First-principles data

1. AuSc$_{2}$Ge (space group P2$_{1}$/m, #11): DFT (r2SCAN) average Bader volume per Sc atom 11.6 Å3, average Bader volume per Au atom 29.4 Å3, average Bader volume per Ge atom 27.1 Å3
2. TlCdSnCl5 (space group C2/c): r²SCAN+rVV10 calculated VBM–CBM gap 2.94 eV
3. MnRbPS$_{4}$ (space group I4/mcm, #140): r²SCAN+rVV10 shifted to the HSE06 gap calculated energy difference ΔE (absorption onset minus band gap) 0.16 eV, E$_{onset}$ (direct absorption, α = 10/μm) 4.38 eV, direct optical absorption coefficient α at λ = 589 nm 0.00 per μm, ideal solar cell efficiency for a 0.5 μm thick absorber with direct absorption only 6.4 %
4. Pd$_{5}$P$_{2}$ (space group C2/c, #15): DFT (r2SCAN) DOS(E$_{F}$) 0.28 per eV per atom
5. Co$_{2}$La$_{8}$N (space group C2/m, #12): DFT (r2SCAN) elastic shear modulus 11.5 GPa, E-modulus 29.9 GPa, Poisson's ratio σ 0.30, crystallographic density D$_{x}$ 6.35 g/cm³, inverse volume compressibility 22.9 GPa, elastic anisotropy index Aᵁ 1.8
6. ZrLa$_{3}$Tl$_{3}$S$_{8}$ (space group R$\bar{3}$m, #166): r²SCAN+rVV10 average volume per atom 29.3 Å^3/atom
7. FeNi$_{4}$Li$_{3}$O$_{8}$ (space group P$\bar{1}$, #2): r²SCAN+U Fe local moment 3.97 μB
8. FeSc$_{2}$Y (space group P4/mmm, #123): DFT (r2SCAN) mean net atomic charge of Sc from Bader analysis 1.11 e, mean net atomic charge of Fe from Bader analysis -2.02 e
9. NiK$_{3}$F$_{6}$ (space group I4/m, #87): r²SCAN+U enthalpy of formation -2.64 eV atom⁻¹
10. NiCa$_{2}$SrBa (space group P4/mmm, #123): DFT (r2SCAN) volume-normalised absorption cross-section of a small spherical particle in water over 400–700 nm 38 μm²/μm³, volume-normalised absorption cross-section of a small spherical particle in water over 700–1350 nm 7.5 μm²/μm³
11. Zn$_{3}$CaSi (space group Imma, #74): DFT (r2SCAN) elastic shear modulus 40.2 GPa, E-modulus 101 GPa, Poisson's ratio σ 0.25, crystallographic density D$_{x}$ 4.83 g/cm³, inverse volume compressibility 68.6 GPa, elastic anisotropy index Aᵁ 0.16
12. Co$_{2}$La$_{2}$O$_{3}$Se$_{2}$ (space group I4/mmm, #139): DFT (r2SCAN) principal component of the electric field gradient at the lanthanum site 8.17 ×10²¹ V/m², EFG asymmetry (La) 0.15, absolute value of the nuclear quadrupole coupling constant of lanthanum 40.7 MHz, La NQR frequency ν$_{NQR}$ (highest line) 8.70 MHz, principal component of the electric field gradient at the cobalt site -9.48 ×10²¹ V/m², EFG asymmetry (Co) 0.96
13. Al$_{2}$Ni$_{15}$Ca$_{2}$ (space group R$\bar{3}$m, #166): DFT (r2SCAN) Ca local moment -0.04 μB, Al local moment -0.03 μB
14. AlMn$_{4}$Hf (space group F$\bar{4}$3m, #216): DFT (r2SCAN) unscreened Drude plasma energy 2.04 eV, position of the lowest plasmon resonance 17.63 eV, localized surface plasmon resonance quality factor −ε$_{1}$/ε$_{2}$ at 633 nm 0.27, fraction of incident sunlight absorbed by an opaque specimen 38 %, daylight transmittance of a 10 nm film 19 %, mean imaginary part of the interband dielectric function from 800 to 2500 nm 54
15. Sc2Co12B7 (space group P-6): DFT (r2SCAN) largest magnetic moment from the spin density integrated over an atomic sphere 0.92 μB
16. GdAlCO (space group R-3m): DFT (r2SCAN) average Bader volume per Gd atom 14.6 Å3, average Bader volume per Al atom 4.9 Å3, average Bader volume per C atom 21.3 Å3, average Bader volume per O atom 14.5 Å3
17. Zn$_{3}$AuNi$_{2}$Zr$_{2}$Hf (space group Amm2, #38): DFT (r2SCAN) absolute value of the nuclear quadrupole coupling constant of zirconium 11.6 MHz, Zr NQR frequency ν$_{NQR}$ (highest line) 3.43 MHz, principal component of the electric field gradient at the nickel site 6.80 ×10²¹ V/m², EFG asymmetry (Ni) 0.03, absolute value of the nuclear quadrupole coupling constant of nickel 26.6 MHz, Ni NQR frequency ν$_{NQR}$ (highest line) 13.3 MHz
18. LiInP2Se6 (space group C2): r²SCAN+rVV10 mean net atomic charge of Li from Bader analysis 0.89 e, mean net atomic charge of In from Bader analysis 1.20 e, mean net atomic charge of P from Bader analysis 0.42 e, mean net atomic charge of Se from Bader analysis -0.49 e
19. Cu$_{4}$Ni$_{2}$Y (space group I4/mmm, #139): DFT (r2SCAN) average Bader volume per Y atom 13.7 Å3, average Bader volume per Ni atom 12.8 Å3, average Bader volume per Cu atom 13.4 Å3
20. C$_{11}$H$_{15}$Cl$_{2}$NO$_{2}$ (space group P2$_{1}$, #4): r²SCAN+rVV10 shifted to the HSE06 gap long-wavelength index of refraction 1.68, optical permittivity ε$_{opt}$ 2.84, RI at 589 nm 1.71, optical birefringence (λ → ∞) 0.135, Δn(589 nm) 0.154, Abbe number (ν$_{d}$) 33
21. InHfSc$_{2}$C (space group P4/mmm, #123): DFT (r2SCAN) (ρλ)_max (worst transport axis) 23.5 ×10⁻¹⁶ Ω m²
22. Ba2AgAu (space group P21/m): DFT (r2SCAN) real permittivity ε′ at 633 nm -5.6, ε″(633 nm) 9.6
23. Rb2YIO6 (space group R-3m): r²SCAN + SOC spin splitting ΔE$_{VB}$ 0.00 meV, valence-band spin-splitting strength α$_{v}$ 0.00 eV Å, conduction band spin-splitting energy 0.00 meV, coefficient α of the linear-in-k spin splitting in the conduction band 0.00 eV Å
24. NiErO$_{3}$ (space group P2$_{1}$/c, #14): r²SCAN+U electron DOS mass m$_{de}$ 3.2 mₑ, conduction band effective density of states N$_{c}$ at 300 K 1.4e+20 cm⁻³, ΔE to next CB (same spin) 0.00 eV, opposite-spin CB edge relative to the overall CB minimum 1.31 eV, effective mass of holes 0.72 mₑ, effective hole mass for density of states calculations 0.87 mₑ